DFT results

r²SCAN, of the electrons alone, at long wavelengths predicts that 2H-LiNbS2 (space group P63/mmc) has an optical anisotropy Δn of 1.243. r²SCAN, of the electrons alone, at long wavelengths gives Ag₂LuLaTe₄ (space group Cmm2, orthorhombic) an optical anisotropy Δn of 0.181 and an index of refraction of 3.079. r²SCAN, of the electrons alone, at long wavelengths predicts that wolframite-type NbScO₄ (space group P2/c, monoclinic) has an optical anisotropy Δn of 0.124 and an index of refraction of 2.234. r²SCAN, of the electrons alone, at long wavelengths predicts that WRb₂S₄ (space group Pnma, orthorhombic) has an optical anisotropy Δn of 0.057 and an index of refraction of 1.981.